Formula & Space group & System & Functional & Bandgap of the input band structure (HSE06 with SOC) [eV] \\
\hline
GaAlSb2 & P-4m2 & - & r²SCAN's bands fitted to HSE06's (with spin-orbit coupling) & 0.86 \\
orthorhombic GeSe & - & temperature: 300, bands: hse06, carriers: holes, doping: 19 & r²SCAN's bands fitted to HSE06's (with spin-orbit coupling) & 1.36 \\
Ba2GeAs2 & P21/c & - & r²SCAN's bands fitted to HSE06's (with spin-orbit coupling) & 0.91 \\
GaMgAgTe$_{3}$ & Cm & - & r²SCAN's bands fitted to HSE06's (with spin-orbit coupling) & 0.97 \\
AlS & P6$_{3}$/mmc & - & r²SCAN's bands fitted to HSE06's (with spin-orbit coupling) & 2.10 \\
HgAg$_{2}$GeTe$_{3}$S & Cm & - & r²SCAN's bands fitted to HSE06's (with spin-orbit coupling) & 0.64 \\
CdZn4Se5 & I-4m2 & - & r²SCAN's bands fitted to HSE06's (with spin-orbit coupling) & 1.98 \\
AgCd2AlS4 & I-42m & - & r²SCAN's bands fitted to HSE06's (with spin-orbit coupling) & 2.47 \\
Sr4Cu2O7 & C2/m & temperature: 900, bands: hse06, carriers: electrons, doping: 19 & r²SCAN's bands fitted to HSE06's (with spin-orbit coupling) & 2.05 \\
In$_{2}$Zn$_{5}$Te$_{8}$ & C2 & temperature: 900, bands: hse06, carriers: electrons, doping: 19 & r²SCAN's bands fitted to HSE06's (with spin-orbit coupling) & 1.52 \\
AgGaTe2 & I-42d & - & r²SCAN's bands fitted to HSE06's (with spin-orbit coupling) & 1.00 \\
SnPtTe & P2$_{1}$3 & - & r²SCAN's bands fitted to HSE06's (with spin-orbit coupling) & 0.28 \\